[r2SCAN] orthorhombic In1 O4 W1 in No. 65: lowest zone-center optical phonon frequency (negative if imaginary) = 95.62 cm⁻¹